First-principles data

PBE predicts that Fe4P10Sb (R3m, no. 160) has a net spin moment of 0.5 μB per atom.
revTPSS predicts that CoCu (P3m1, no. 156) (in the unit cell of CoAl) has a net spin moment of 0.9 μB per atom.
PBE+rVV10L gives a sheet of SbVSe4 (remark: not the ground state) a net spin moment of 0.2 μB per atom.
BLYP predicts that CoCuSc2V2 (P4/mmm, no. 123) has a net spin moment of 0.1 μB per atom.
r2SCAN gives Ca3MnO9Os2 (Cmcm, no. 63) a net spin moment of 0.0 μB per atom.
revPBE predicts that chromium mononitride (I4/mmm, no. 139) (ε_[001] = -1%, uniaxial) has a net spin moment of 0.0 μB per atom.
PBEsol predicts that Ba2FeNbO6 (P4/mmm) (P4/mmm order with 33% unlike pairs) has a net spin moment of 0.4 μB per atom.
r2SCAN gives MnNiS2 (R-3m, no. 166) a net spin moment of 1.2 μB per atom.
r2SCAN gives GdKO2 (R-3m, no. 166) a net spin moment of 1.8 μB per atom.
PBEsol predicts that Co3GeSnS2 (R-3m) (-0.5% biaxial strain in the (0001) plane) has a net spin moment of 0.0 μB per atom.
PBEsol gives a sheet of RuFeBr6 (+1.6% biaxial strain in its plane) (remark: doubtful) a net spin moment of 0.5 μB per atom.
PBE predicts that L10 MnPd (P4/mmm) (+1.8% shear strain between [100] and [001]) has a net spin moment of 0.0 μB per atom.
PBEsol gives Bi2FeAlO6 (R3) (+3.38% shear strain between [0001] and [11-20]) a net spin moment of 0.5 μB per atom.
PW91 predicts that C15b Ni5Zr (remark: doubtful) has a net spin moment of 0.1 μB per atom.
LDA predicts that manganese phosphorus trisulfide (C2/m, no. 12) (uniaxial strain ∥ [100]: -4.5%, transverse dimensions constant) has a net spin moment of 0.0 μB per atom.
vdW-DF-C09 gives zirconium cobalt hydride (Cmcm, no. 63) (FM ordering) a net spin moment of 0.0 μB per atom.